compound  case  theory  remark  pK_a at 25 °C
aqueous-phase deprotonation step [Cu(C2HO4)(H2O)2] → [Cu(C2O4)(H2O)]⁻ + H2O + H⁺  ligand, in any protonation state: oxalate  PBE0-D3(BJ)/SMD//B3LYP-D4 with 12 explicit outer waters  the same calculation in ωB97M-V/SMD missed its lab check; the method's mean absolute error on like measurements is 2.2 log units  0.7